{"compound": "ordered Hf0.5Ti0.5O2", "space_group": "P2/c, monoclinic", "method": "r²SCAN", "rigidity modulus [GPa]": 67, "E [GPa]": 178}
{"compound": "TaLu3O7", "space_group": "P1, triclinic", "method": "r²SCAN", "rigidity modulus [GPa]": 83, "E [GPa]": 215}
{"compound": "InSc2N", "space_group": "P63/mmc, hexagonal", "method": "GGA-PBEsol", "rigidity modulus [GPa]": 73, "E [GPa]": 179}
{"compound": "Ru3MgSi4", "space_group": "P-1, triclinic", "method": "r2SCAN+rVV10", "rigidity modulus [GPa]": 119, "E [GPa]": 298}
{"compound": "Y2O2Te", "space_group": "I4/mmm, tetragonal", "method": "r2SCAN+D4", "rigidity modulus [GPa]": 44, "E [GPa]": 114}
{"compound": "GaCo3Ta3SiAs", "space_group": "C222, orthorhombic", "method": "r²SCAN", "rigidity modulus [GPa]": 115, "E [GPa]": 290}
{"compound": "ordered Mg0.4Cd0.2Zn0.4S", "space_group": "Pm, monoclinic", "method": "r²SCAN", "rigidity modulus [GPa]": 25, "E [GPa]": 66}
{"compound": "α-V2CoO6", "space_group": "C2/m, monoclinic", "method": "r2SCAN+U+rVV10", "rigidity modulus [GPa]": 52, "E [GPa]": 134}
{"compound": "BaPt4P6", "space_group": "C2/c", "method": "r²SCAN", "rigidity modulus [GPa]": 80, "E [GPa]": 204}
{"compound": "SnTh2S5", "space_group": "Pnma, orthorhombic", "method": "r²SCAN", "rigidity modulus [GPa]": 38, "E [GPa]": 97}
{"compound": "LuP2O2N3", "space_group": "P21/c", "method": "r²SCAN", "rigidity modulus [GPa]": 94, "E [GPa]": 237}
{"compound": "AlRe5WV3", "space_group": "I4/mmm, tetragonal", "method": "r²SCAN", "rigidity modulus [GPa]": 143, "E [GPa]": 371}
{"compound": "Al4AgBaSi2", "space_group": "R-3m, rhombohedral", "method": "r²SCAN", "rigidity modulus [GPa]": 39, "E [GPa]": 97}
{"compound": "CaSnSe2", "space_group": "Imma", "method": "r2SCAN+rVV10", "rigidity modulus [GPa]": 31, "E [GPa]": 77}
{"compound": "CuSi2N3", "space_group": "Cmc21, orthorhombic", "method": "r2SCAN+rVV10", "rigidity modulus [GPa]": 112, "E [GPa]": 281}
{"compound": "Ta8Ir8Sr3Ba12KO48", "space_group": "F-43m, cubic", "method": "GGA-PBEsol", "rigidity modulus [GPa]": 90, "E [GPa]": 234}
{"compound": "La4NaAs2Te3", "space_group": "R-3m, rhombohedral", "method": "r²SCAN", "rigidity modulus [GPa]": 26, "E [GPa]": 66}
{"compound": "Ir8Pd3Hg3CdGa3Al6", "space_group": "P4mm", "method": "r²SCAN", "rigidity modulus [GPa]": 75, "E [GPa]": 195}
{"compound": "WS2", "space_group": "P31m, trigonal", "method": "r2SCAN+D4", "rigidity modulus [GPa]": 34, "E [GPa]": 83, "experimental value": "WS2 (P63/mmc): Young's modulus = 302.4 GPa (monolayer)"}
{"compound": "LaBeB5", "space_group": "P4mm", "method": "r2SCAN+rVV10", "rigidity modulus [GPa]": 98, "E [GPa]": 242}
{"compound": "BiI3O9", "space_group": "P21/c, monoclinic", "method": "r²SCAN", "rigidity modulus [GPa]": 20, "E [GPa]": 49}
{"compound": "Al12Cd4BaSe9S12", "space_group": "Cmm2, orthorhombic", "method": "r2SCAN+rVV10", "rigidity modulus [GPa]": 22, "E [GPa]": 56}
{"compound": "GdBi30CrSe40S8", "space_group": "P1", "method": "r2SCAN+rVV10", "rigidity modulus [GPa]": 17, "E [GPa]": 44}
{"compound": "Li2SrGeS4", "space_group": "I-42m", "method": "r²SCAN", "rigidity modulus [GPa]": 25, "E [GPa]": 64}
{"compound": "Sn3Zr2Hf4N4", "space_group": "P3m1, trigonal", "method": "r²SCAN", "rigidity modulus [GPa]": 101, "E [GPa]": 250}
{"compound": "Ga2Ru5Hf2", "space_group": "Cmcm, orthorhombic", "method": "r²SCAN", "rigidity modulus [GPa]": 93, "E [GPa]": 245}
{"compound": "MoNbTaKSi6N12", "space_group": "P-6, hexagonal", "method": "r²SCAN", "rigidity modulus [GPa]": 59, "E [GPa]": 150}
{"compound": "Nb6Ni16Si7", "space_group": "Fm-3m", "method": "r²SCAN", "rigidity modulus [GPa]": 121, "E [GPa]": 311}
{"compound": "Pt2Mn9B8", "space_group": "Pbam, orthorhombic", "method": "r²SCAN", "rigidity modulus [GPa]": 125, "E [GPa]": 306}
{"compound": "K4LaBi3S8", "space_group": "R-3m", "method": "r2SCAN+rVV10", "rigidity modulus [GPa]": 28, "E [GPa]": 70}
{"compound": "Mg2Yb6Sb2Te5", "space_group": "R-3m, rhombohedral", "method": "r2SCAN+rVV10", "rigidity modulus [GPa]": 32, "E [GPa]": 77}
{"compound": "Mo2Li2O7", "space_group": "Cmc21, orthorhombic", "method": "r2SCAN+rVV10", "rigidity modulus [GPa]": 36, "E [GPa]": 88}